First-principles data

Calculations on AlH(CH3)2 on the Al-terminated (110) surface of Al3Ta precovered with 17.9 Ta/nm² (simulation cell of 1.4 nm² in the surface plane) with rev-vdW-DF2 (remark: it may split as it lands) yield a nearest surface Ta distance from adsorbate Al of 2.71 Å, a nearest surface Ta distance from adsorbate C of 2.48 Å, a nearest surface Ta distance from adsorbate H of 1.96 Å, a largest Al-C bond length inside the adsorbate of 2.18 Å and an intramolecular Al–H bond length of the adsorbed species of 1.79 Å.